PBEsol predicts that randomly placed Mo atoms on Ti sites in TiN in Fm-3m (2.9 per 100 lattice sites, or 6% of the Ti sites) has a shortest Mo–Mo distance of 2.76 Å, a shortest Mo–Ti distance of 2.85 Å, a shortest Mo–N distance of 2.11 Å, a shortest Ti–Ti distance of 2.90 Å, a shortest Ti–N distance of 2.04 Å and a shortest N–N distance of 2.86 Å.